Simulation summary

We ran DFT-PBE on TiYSc2O6 (R32) (at 5 GPa) and found that its change in volume is -4.082 %. We ran DFT-PBE on C7Sn (P-43m) and found that its mean electron effective mass is 0.51 electron masses.